[HSE06-D3(BJ)//r²SCAN+rVV10] SiOCH model surface of methylated a-SiO2 (2.8 Si-CH3/nm², 1.4 OH/nm²), reaction O-H* + AlEt3 → O-AlEt2* + C2H6 (AlEt3 = triethylaluminium) at a full inhibitor layer of (dimethylamino)trimethylsilane (bound by SiMe3(NMe2) + H* → SiC3H9* + C2H7N; 0.7 per nm²), 1.45 nm² periodic slab model (remark: not checked against measurements; one patch of a glass that a learned potential made; the slab may have a lower form): transition-state level, with the zero of energy at the separated reactants = 0.49 eV, Ea from the adsorbed state = 1.31 eV, inhibitor-induced shift in transition-state energy (inhibited minus uninhibited surface, each at its best site) = 1.32 eV, reaction energy to the adsorbed products, relative to the separated reactants = -1.73 eV, ΔE, separated reactants → separated products = -1.36 eV
[r²SCAN ΔSCF] amorphous InGaZnO4 of low density (5.53 g/cm³), Ga atom (neighbours O at 1.82, 1.84, 1.85 and 1.99 Å; nearest metal Zn at 3.13 Å; 2.27 Å from the defect) at an O vacancy (charge +2; the missing O was bonded to 1 Ga and 2 Zn; nearest metals Zn at 2.2 Å, Ga at 2.3 Å, Zn at 2.5 Å, Zn at 3.1 Å and Ga at 3.7 Å) (remark: not checked against measurements; a learned potential made the glass; without the cell's charged background, about 0.2 eV higher per unit of positive charge): ΔEB(Ga 2p) with respect to the pristine-film Ga average = 0.06 eV
[HSE06+D3(BJ)//r²SCAN+rVV10] Al_6 on clean monoclinic HfO2(-111), lowest-energy isomer identified, without surface reaction (remark: the same calculation in r2SCAN+rVV10 missed its lab check): per-atom atomisation energy of the adsorbed cluster into gas-phase atoms, leaving the clean slab = 3.03 eV, E_4 + E_2 − EN (adsorbed clusters, N the total number of atoms) = 1.67 eV
[optB88-vdW//r²SCAN+rVV10] bare ruthenium(0001), inhibitor layer of acetone (bound by acetone → C3H5O* + ½ H2), 1.57 nm² periodic slab model (remark: r2SCAN+rVV10 missed its lab check on layers' densities and losses): mean reaction energy of the molecules added between 0 and 0.6 per nm² = -1.02 eV, mean reaction energy of the molecules added between 0.6 and 1.3 per nm² = -1.02 eV, mean reaction energy of the molecules added between 1.3 and 1.9 per nm² = -0.89 eV, mean reaction energy of the molecules added between 1.9 and 2.5 per nm² = -0.95 eV, mean reaction energy of the molecules added between 2.5 and 3.8 per nm² = -0.87 eV, mean reaction energy of the molecules added between 3.8 and 4.4 per nm² = -0.54 eV